6-layer WS2 slab with layer registry AbA BcB CaC AbA BcB AbA, anions in capitals, stacking written from the bottom layer up, anion sites capitalized
functional: optB86b-vdW
remark: not checked against measurements
atom-averaged electrostatic potential of layer 2 minus that of layer 1 (counting from the bottom): -49.6 mV
atom-averaged electrostatic potential of layer 3 minus that of layer 2 (counting from the bottom): -57.5 mV
atom-averaged electrostatic potential of layer 4 minus that of layer 3 (counting from the bottom): -57.7 mV
atom-averaged electrostatic potential of layer 5 minus that of layer 4 (counting from the bottom): -56.9 mV
atom-averaged electrostatic potential of layer 6 minus that of layer 5 (counting from the bottom): 48.8 mV